Formula & Case & Theory & Remark & Shortest Al-Al distance across the interface [Å] & Shortest Al-O distance across the interface [Å] & Shortest Ni-Al distance across the interface [Å] & Shortest Ni-O distance across the interface [Å] \\
\hline
the coincidence interface of NiAl(110) with Al-terminated α-Al2O3(0001) & matched at 8:5 surface cells, rotated by 0°, Al2O3 strained by -1.8% and -3.7% & r2SCAN meta-GGA & an idealized interface; the partner is strained, as a thick film wouldn't be; a lower structure may exist; the conductor's atoms have changed the termination & 2.59 & 1.72 & 2.37 & 3.18 \\